{"compound": "monoclinic In2AlPdRhPtZr3", "space_group": "Pm", "method": "r2SCAN", "density of states within about 0.4 eV of the Fermi level [states/eV per atom]": 0.351, "shear modulus (Hill average) [GPa]": 67.94, "Young's modulus (Hill average) [GPa]": 176.1, "Poisson's ratio (Hill average)": 0.296, "longitudinal speed of sound in a polycrystal [km/s]": 5.038, "transverse speed of sound in a polycrystal [km/s]": 2.713}
{"compound": "trigonal Nb2HfC3", "space_group": "P-3m1", "system": "Nb-site Ti (TiNb), 1/8 substitution", "method": "r2SCAN+SOC", "density of states within about 0.4 eV of the Fermi level [states/eV per atom]": 0.273}
{"compound": "orthorhombic gold difluoride", "space_group": "Cmce", "method": "HSE06+D3(BJ)", "density of states within about 0.4 eV of the Fermi level [states/eV per atom]": 0.299}
{"compound": "ScCu6O8", "space_group": "Fm-3m", "method": "LDA", "density of states within about 0.4 eV of the Fermi level [states/eV per atom]": 0.426}